DFT results

BiSb3Te6 (Cm), sheet, 1 layer by DFT (LDA) -> ionization potential 5.28 eV
ZnBeO2(11-20) slab (P3m1, No. 156), 8.9 Å thick film by DFT-HSE06 -> ionization potential 7.11 eV
massicot (PbO), atomically thin sheet, 3 ML by PBE0@PBE -> ionization potential 5.93 eV
SnBeS2 (Cm), sheet, 1 layer by DFT (LDA) (remark: doubtful) -> ionization potential 6.12 eV
SnMg2S3(10-10) slab (P-3m1, No. 164), 16.4 Å thick film by DFT-PBEsol -> ionization potential 3.94 eV
ZnHg2Te3(010) slab (Imm2, No. 44), 20.0 Å thick film by DFT-PBEsol -> ionization potential 4.93 eV
wurtzite CdTe(10-10) slab (P63mc, No. 186), 12.1 Å thick film by HSE06@PBE -> ionization potential 5.73 eV [experimental value: CdTe (phase not stated): ionisation energy 5.78 eV (photothreshold)]
Bi2Br3I3 (Cm, No. 8), atomically thin sheet, 1-layer-thick film by DFT-PBE (remark: doubtful) -> ionization potential 6.56 eV
Pb2CdS2Se (P-3m1), (10-10) surface, 14.2 Å film by PW91 -> ionization potential 4.83 eV
In2NP(11-20) slab (R3m, No. 160), 7.6 Å thick film by DFT-PBEsol -> ionization potential 5.17 eV
Al2In3P5(11-20) slab (R3m, No. 160), 6.1 Å thick film by DFT-PBE -> ionization potential 5.32 eV
LaCsNF(11-20) slab (R3m, No. 160), 5.8 Å thick film by PBE0@PBE -> ionization potential 2.90 eV
SiSSe (P3m1, No. 156), atomically thin sheet, 5 ML by r²SCAN+rVV10 (remark: doubtful) -> ionization potential 6.26 eV
GaCaGeH(11-20) slab (P3m1, No. 156), 10.4 Å thick film by DFT-PBE -> ionization potential 4.16 eV
GaAl2P2As(010) slab (Imm2, No. 44), 5.9 Å thick film by PBEsol+D3(BJ) -> ionization potential 5.27 eV
Al2Si2O7, (001)-oriented slab, thickness t ≈ 9 Å (ordered-cell indices), In substitution at the outermost Al sites by DFT-HSE06 -> ionization potential 5.98 eV